Computed values

| crystal | symmetry | system | functional | remark | result |
|---|---|---|---|---|---|
| oxygen atom adsorbed on the Si termination of IrSi(011) | - | axes b < a < c, the most weakly bound atom of an adsorbed layer of 5.1 O atoms/nm² (4 per cell), with the others left on the surface, most stable site | rev-vdW-DF2 | the layer reconstructs the surface, and other reconstructions may be lower; metastable, as a structure with a displaced host atom lies lower | lowest of the three O normal-mode frequencies in a rigid host 195 cm^-1; O local vibrational mode (LVM) frequency, middle of three, host frozen 344 cm^-1; wavenumber ν̃ of the highest of three localised oxygen vibrations in a static lattice 721 cm^-1 |
| zinc-blende InP | F-43m | Ru migration by the interstitial mechanism, path: the lowest for long-range travel, charge 0 | r2SCAN | - | migration barrier 0.50 eV |
| diamond(111) with one C–H bond at each surface C atom | - | loss peak (mostly the C-H stretch of CH bonded to three C) in the infrared difference spectrum (after less before, reacting groups only, field normal to the surface, 20 cm-1 line width) of the step C-H* + HfCl4 → C-HfCl3* + HCl, cell area 0.9 nm² | r²SCAN+rVV10 | not checked against measurements; the product may have lower forms | IR intensity loss per cell (equivalent single line of the same peak height) 15 km/mol |
| unsupported (001) slab of rutile TiO2 (space group P42/mnm) containing 3 cation layers | - | no adsorbates, symmetry imposed | r²SCAN+rVV10 | not checked against measurements; these methods wrongly put other TiO2 phases below rutile; keeps its phase only while its symmetry is held | E − E_bulk(rutile, P42/mnm) 2112.0 meV per cation |
| a-Al2O3 (7.2 OH/nm²) | - | reaction O-H* + MoO2Cl2 → O-MoO2Cl* + HCl at a full inhibitor layer of trichloro(propyl)silane (bound by Si(nPr)Cl3 + H* → SiC3H7Cl2* + HCl; 2.7 per nm²), less one molecule per cell,, 1.11 nm² slab cell, gas phase at 10 Pa | transition-state theory on ωB97M-V//r²SCAN+rVV10 | not checked against measurements; one patch of a glass that a learned potential made; the slab has a lower form; with estimated vibrations | Arrhenius activation energy for desorption of the gaseous product at 400 °C 0.47 eV; decadic logarithm of the rate constant for release of the gaseous product from the surface in s⁻¹ at 400 °C 12.6 |
| the reaction Mo((CH3)3CN)(N(CH3)2)* → Mo((CH3)3CN)* + N(CH3)2* on Mo(110) | - | - | harmonic transition-state theory on RPBE//rev-vdW-DF2 | a bond is so stretched that an adsorbate may be little more than its pieces; a ligand is bound by another atom than usual | log10 of the reverse rate constant in s⁻¹ at 300 °C, per site at unit coverages 5.5 |
| gas-phase reaction [BCl2(NMe2)]2 → 2 BCl2(NMe2) | - | - | ωB97M-V//PBE0-D3(BJ) | not checked against measurements | ΔH_diss(298 K) 67.5 kJ/mol; G(products) − G(reactants) at 298 K and 1 bar -3 kJ/mol; G(products) − G(reactants) at 500 K and 1 bar -50 kJ/mol; G(products) − G(reactants) at 700 K and 1 bar -96 kJ/mol |
| rutile TiO2 with 1 Y for Ti and 1 Ta for Ti in 16 formula units | - | lowest arrangement found, stress-free, space group Cm, the ideal rutile cell's axes a ≤ b | LDA | the same calculation in r2SCAN+rVV10 missed its lab check; the rutile cell can't hold a distortion that may lower it; functionals disagree on how polar it is; the cell is polar, so this may be a frozen ferroelectric's response; undoped rutile TiO2 comes out much too soft | soft phonon frequency for polarization along a 28 cm^-1; frequency of the b-polarised soft phonon 28 cm^-1; polar soft-mode frequency ω_SM along c 40 cm^-1; fraction of the a-axis ionic permittivity due to the soft mode 0.51; soft-mode fraction of the ionic dielectric constant along b 0.51; fraction of the c-axis ionic permittivity due to the soft mode 0.86 |
| rhombohedral TiBaO3 | - | fluorine incorporated on the oxygen sublattice | DD-RSH-CAM | this method missed its lab check | (+1/0) CTL above the VBM 3.87 eV; donor ionization energy (+1/0) 1.43 eV |
| a-SiO2 (4.1 OH/nm²) | - | reaction O-H* + Mo(C6H6)2 → O-Mo(C6H6)(C6H6·H)* at a full inhibitor layer of (dimethylamino)trimethylsilane (bound by SiMe3(NMe2) + H* → SiC3H9* + C2H7N; 2.8 per nm²), less one molecule per cell,, 1.45 nm² slab cell, gas phase at 10 Pa | transition-state theory on ωB97M-V//r²SCAN+rVV10 | not checked against measurements; one patch of a glass that a learned potential made; the slab has a lower form; with estimated vibrations | E_a(from adsorbed state, 250 °C) in the Arrhenius rate law 2.48 eV; log10 k_fwd (k_fwd in s⁻¹, adsorbed reactant) at 250 °C -11.9; log10 of the back-reaction rate constant in s⁻¹ at 250 °C -2.9 |
| Ga-Zn-O in the amorphous phase (Ga:Zn at. ratio 1:5) | - | Zn atom (bonded to 4 O; 4.00 Å from the defect) at an O vacancy (charge 0; the missing O was bonded to 1 Ga and 3 Zn; nearest metals Zn at 1.3 Å, Zn at 1.6 Å, Zn at 1.8 Å, Ga at 2.3 Å and Zn at 3.3 Å) | HSE06 on r²SCAN geometries | such values missed their lab check; a learned potential made the glass | ⁶⁷Zn C_Q -27.4 MHz |
| cubic BN | F-43m | complex of a nitrogen vacancy and oxygen incorporated on the nitrogen sublattice, charge 0, atom: B with 2 N at 1.69 Å and 1 B at 1.71 Å, 2.4 Å from the defect | HSE06 ΔSCF on r²SCAN geometries | such values missed their lab check, which had only other elements | B 1s core-level binding energy shift from the defect-free crystal -1.96 eV |
| monoclinic Al7BN8 | Cm | beryllium incorporated on the boron sublattice, chemically ordered alloy | DD-RSH-CAM | a lower state may be missing; this method missed its lab check | acceptor ionization energy (0/-1) 1.49 eV; (0/-1) CTL below the CBM 4.42 eV |
| gaseous CS | - | name: carbon monosulfide | ωB97M-V//ωB97X-D3(BJ) | not checked against measurements | adiabatic EA 0.07 eV; vertical photodetachment energy of the anion 0.27 eV |
| the gas-phase reaction Al(CH3CH(CH2)CH3)2I → Al(CH3CH(CH2)CH3)(CH3CHCH2)I + CH3 | - | - | optB88-vdW//PBE0-D3(BJ) | not checked against measurements | ΔH_r(T = 298 K) 299.4 kJ/mol |
| a-InGaZnO4 (6.9 OH/nm²) | - | surface Ga atom (bonded to 3 O, and to Br of the adsorbate; 1.1 Å below the adsorbate-free surface's top heavy atom) beside reacted HBr (split into Br (on Ga) and H (on O)), at a coverage of 0.86/nm² | HSE06 ΔSCF on r²SCAN+rVV10 geometries | its lab check passed, but had no case like this; one small patch, and a learned potential made the glass; the surface is metastable, as it has a lower form; its calibration, in a metal, may not carry over; other products may be lower | gallium 2p3/2 ionisation energy referred to the adsorbate-free surface's vacuum level after calibration against a single measured line 1122.58 eV |